KSmO2 (R-3m) | r2SCAN+rVV10 | density: 5.46 g/cm³ | energy above competing phases: -141 meV/atom; vs observed: density 5.45 g/cm³ (α-NaFeO2 type, X-ray density)
Zn4As8O7 (P3) | TASK | computed excess of the least direct gap over the band gap in TASK: 0.29 eV
BaGa2O4 (Cm) | r2SCANh | computed least direct gap: 4.52 eV | density: 5.24 g/cm³
NbMo2Ga (F-43m), no spin | r2SCAN | energy of formation: 0.0 eV/atom
LiGa6Si (R-3m), temperature: 300 | derived from AMSET without the carriers' screening of phonons (r2SCAN's bands fitted to HSE06's, with spin-orbit coupling), and from the phonons' Boltzmann equation (r2SCAN+rVV10) | peak figure of merit with holes at 900 K for the lattice scaled from 300 K: 2.58
CoBe2Si3(101) surface (I4cm), non-spin-polarized | r2SCAN | surface energy: 1.1 J/m2
BeB2S4 (I-4), temperature: 300 | r2SCAN | lattice thermal conductivity in its best direction at 300 K by the Boltzmann equation in r2SCAN: 67.10 W/(m K) | mean lattice thermal conductivity with one isotope of each element at 300 K by the Boltzmann equation in r2SCAN: 58.67 W/(m K) | share of the heat-carrying phonons' scattering that is by four-phonon collisions at 300 K by the Boltzmann equation in r2SCAN: 2.1 % | free path beyond which half of the heat is carried at 300 K by the Boltzmann equation in r2SCAN: 151.3 nm | lattice thermal conductivity along a at 300 K by the Boltzmann equation in r2SCAN: 50.70 W/(m K) | lattice thermal conductivity along b at 300 K by the Boltzmann equation in r2SCAN: 50.70 W/(m K)
Zr2SiN4(111) surface (Fd-3m) | r2SCAN | surface energy: 1.3 J/m2
LaNb3O8 (Amm2) | r2SCAN | energy of formation: -3.0 eV/atom
BZT (Ba3ZnTa2O9) | r2SCAN | net moment: 0.0 μB/atom
BeAlB4 (P6/mmm) | r2SCAN | root-mean-square Fermi velocity: 13.96 10⁵ m/s
Sr2C3(321) surface (I-43d) | PBEsol | surface energy: 0.7 J/m2
NbMnCo2 (Fm-3m) | phonons alone in PBEsol, with the spins held in order, at 300 K | phonon-limited resistivity at 300 K: 15.73 μΩ cm | phonon-limited mean free path of electrons at 300 K: 13.6 nm
cubic BaZrO3 (Pm-3m) | r2SCAN | electronic permittivity: 4.48 | lowest optical vibration at Γ: 104 cm⁻¹ | highest vibration at Γ, with the longitudinal shift: 691 cm⁻¹ | mean frequency of the polar vibrations: 126 cm⁻¹; vs observed: electronic permittivity 4
VCo3 (Pm-3m) | r2SCAN | density: 8.73 g/cm³ | cohesive energy: 4.75 eV/atom | states at Fermi level: 0.658 per eV per atom
CsZnInAs2 (I-4m2) | HSE06+D3 | volume: 27 Å³/atom
AcP (P63/mmc), temperature: 300 | r2SCAN | share of the heat-carrying phonons' scattering that is by four-phonon collisions at 300 K by the Boltzmann equation in r2SCAN: 8.0 % | free path beyond which half of the heat is carried at 300 K by the Boltzmann equation in r2SCAN: 65.2 nm
BaTcSi3O9 (P-6c2) | the spin-polarised Bethe-Salpeter equation (on G0W0's levels from HSE06) | energy of the lowest d-d exciton by the Bethe-Salpeter equation: 3.45 eV
PtTe (R-3m) | r2SCAN+rVV10 | energy of formation: -0.4 eV/atom
SrZnBiH(11-22) surface (P3m1) | r2SCAN | surface energy: 0.6 J/m2
Ra8Hg4Sn3Bi (Pm-3m) | anisotropic Eliashberg theory in r2SCAN | superconducting temperature by anisotropic Eliashberg theory in r2SCAN: 0.0 K
Zr3Ta2Ge3 (P63/mcm) | r2SCAN | net moment: 0.0 μB/atom
MnSc4Zr3N8 (R-3m) | r2SCAN | energy of formation: -1.9 eV/atom
Be2B2O5 (Imm2) | r2SCAN | bulk modulus: 192 GPa